Calculated properties

HSE run on HfO2 (Pca21), Al on Hf's site next to interstitial H, charge -1, spin 1/2, about C1 symmetry, nucleus: Hf with 7 O at 2.05 to 2.23 Å, 3.44 Å from the atom with the most spin (remark: hardly checked against measurements for such a metal; this charge is never the stable one; the electron may be partly the host's own; the orbital term is left out, and may be large; the isotropic part lacks core polarization) finished: A_iso(¹⁷⁷Hf) = 31.4 MHz, ¹⁷⁷Hf anisotropic hyperfine parameter b (A∥ = a + 2b) = -0.91 MHz